Task: estimate the ωB97M-V//PBE0-D3(BJ) result for the gas-phase reaction Ir(C5Me5)(CO)2 → Ir(CO)2 + C5Me5 (remark: not checked against measurements; spin-orbit coupling is treated only roughly).
Answer: bond dissociation enthalpy, ΔH_298 380.2 kJ/mol, Gibbs free energy change of the reaction at 298 K and 1 bar 318 kJ/mol, Gibbs free energy change of the reaction at 500 K and 1 bar 277 kJ/mol and Gibbs free energy change of the reaction at 700 K and 1 bar 237 kJ/mol